Calculated properties

When YNiGa4 [Cmcm] (r2SCAN structure, axes a < c < b) is calculated with PBEsol + Boltzmann transport with a constant mean free path (remark: not checked against measurements), the orbital magnetoresistance with the field perpendicular to the current (three-axis average, field × mean free path = 100 T nm) is 2.7 %, the orbital magnetoresistance with the field perpendicular to the current (three-axis average, field × mean free path = 1000 T nm) is 54 %, the ordinary (orbital) longitudinal magnetoresistance averaged over three axes at a field–mean-free-path product of 100 T nm is 1.4 % and the ordinary (orbital) longitudinal magnetoresistance averaged over three axes at a field–mean-free-path product of 1000 T nm is 21 %.

When the reaction OH(surface) + 1/2 Cl2(g) → Cl(surface) + 1/2 O2(g) + 1/2 H2(g) on hydroxylated bixbyite Y₂O₃(111) [3.1 bridging OH nm⁻², 1.0 OH nm⁻² → Cl] (1.94 nm² cell) is calculated with RPBE//r2SCAN+rVV10 (remark: not checked against measurements), the mean reaction energy between zero coverage and this coverage is 0.54 eV.